We ran DFT (PBEsol) on a Si-on-As substitution (Si_As) (site 4 of 4) in Al2PAs (No. 1) (1 of 8 replaced) (remark: doubtful: it relaxed to a cell whose proportions differ from the given one's by over 8%) and found that its net spin moment of the cell is 0.556 μB and its largest spin moment on one atom is 0.084 μB.
We ran DFT (PBEsol) on C substituting for P (site 2 of 2) in Al3P2As (P21) (1 in 16) (remark: doubtful) and found that its substitution energy is 2.37 eV.
We ran DFT (r2SCAN) on neutral antisite Cu on the Nb sublattice (Cu_Nb) in NbCuAl (No. 107) (27-site supercell) and found that its density of states within about 0.4 eV of the Fermi level is 0.406 states/eV per atom.
When In3Ga5Se4S4 (No. 6) is calculated with PET-OMat-S+D3(BJ) (machine-learned potential), the volume is 24.8 Å³ per atom.
In the lab, undoped SrTiO3 (Pm-3m) shows a band gap of 3.2 eV (bulk). When a Sc-on-Sr substitution (Sc_Sr) in tausonite (SrTiO3) (1 of 8 replaced) is calculated with hybrid DFT (HSE06), the theoretical widest gap near the Fermi level is 3.375 eV and the theoretical gap between filled and empty levels is 0.000 eV.
When Mg3Zr (No. 123) is calculated with DFT (r2SCAN), the density of states within about 0.4 eV of the Fermi level is 0.579 states/eV per atom.
We ran DFT (PBEsol) on the (010) surface of Al3PAs2 (Cmc21) (10.3 Å film) and found that its electron affinity is 3.96 eV.
When a (100) film of NbNiAs (thickness ~9 Å, Ge replacing the outermost As atoms) is calculated with DFT (r2SCAN), the density of states within about 0.2 eV of the Fermi level is 0.497 states/eV per atom.